Computed values

1. Mg3Zn5S7Se (P3m1), -2% equibiaxial strain in (11-20): PET-OMat-S (machine-learned potential) energy relative to the unstrained cell 5.693 meV/atom, mean in-plane stress, positive in tension -2.055 GPa